First-principles data

Si_Al at the Σ3 (112)[1-10] STGB in CsCl-type RhAl (solute concentration at the boundary of 1 atom/0.87 nm²) was studied in RPBE (remark: not checked against measurements), where its minimum segregation energy over all sites, relative to a substitutional site in bulk RhAl (negative if bound) equals -0.34 eV.